DFT results

A sheet of SbBiSeTe2 (two layers, turned 180°, Te over Se) was studied in r2SCAN+rVV10 (remark: doubtful), where its CBM depth below vacuum equals 4.4 eV.

Within HSE06@PBE, a 2D slab of WSTe (two layers, parallel, S over W) (remark: doubtful) is found to have a CBM depth below vacuum of 2.7 eV.

Within rSCAN, a sheet of Bi2Te3 (two layers, parallel, Te over Bi) is found to have a CBM depth below vacuum of 4.3 eV.

Within DFT (PBEsol), a 2D slab of dithallium oxide (two layers, parallel, Tl over Tl) is found to have a CBM depth below vacuum of 4.3 eV.

Within DFT-LDA, a 2D slab of ordered In0.5Ga0.5Se (two layers, turned 180°, Se over In) (remark: doubtful) is found to have a CBM depth below vacuum of 4.8 eV.

Within WC, a 2D slab of titanium(IV) selenide (two layers, parallel, Se over Se) is found to have a CBM depth below vacuum of 5.7 eV.

A sheet of Al2TeSe (two layers, turned 180°, Se over Te) was studied in HSE06@PBE (remark: doubtful), where its CBM depth below vacuum equals 3.4 eV.

A sheet of Ge2Sb2S5 (two layers, parallel, S over a deeper S) was studied in DFT-LDA, where its CBM depth below vacuum equals 5.2 eV.

A 2D slab of copper monoiodide (two layers, parallel, I over Cu) was studied in r2SCAN+D3(BJ), where its CBM depth below vacuum equals 2.6 eV.

Within MS2, a 2D slab of moly disulfide is found to have a CBM depth below vacuum of 4.3 eV.

Within PBE+D3(BJ), a 2D slab of gallium monoselenide (two layers, parallel, Se over Ga) is found to have a CBM depth below vacuum of 4.0 eV.

A 2D slab of stannic sulfide (two layers, turned 180°, S over a deeper S) was studied in HSE06 hybrid DFT, where its CBM depth below vacuum equals 5.0 eV.

Within HSE06@PBE, a 2D slab of ordered In0.5Ga0.5Te (two layers, parallel, Te over Te) (remark: doubtful) is found to have a CBM depth below vacuum of 3.9 eV.

A 2D slab of GeBiSbS4 was studied in DFT (PBEsol) (remark: doubtful), where its CBM depth below vacuum equals 5.9 eV.

A 2D slab of Sb2SeTe2 was studied in HSE06@PBE (remark: doubtful), where its CBM depth below vacuum equals 3.8 eV.

Within PBE+D3(BJ), a 2D slab of platinum(IV) selenide (two layers, parallel, Se over a deeper Se) is found to have a CBM depth below vacuum of 4.6 eV.